DFT results

Task: estimate the hybrid DFT (HSE06) result for the (110) surface of ThRhSb in F-43m (11.7 Å film).
Answer: conduction band minimum below the vacuum level 3.16 eV

Q: What does DFT (LDA) give for a (100) thin film of FeSb2O6 (approximately 9 Å thick, with S on the outermost O sites)?
A: The conduction band minimum below the vacuum level is 5.57 eV.

Task: estimate the DFT (LDA) result for the (11-20) surface of Ba4SSe3 in R-3m (6.9 Å film).
Answer: conduction band minimum below the vacuum level 2.32 eV

Task: estimate the rVV10 result for a 2D sheet of InSbSSe2 in P3m1, #156 (2L) (remark: doubtful).
Answer: conduction band minimum below the vacuum level 4.71 eV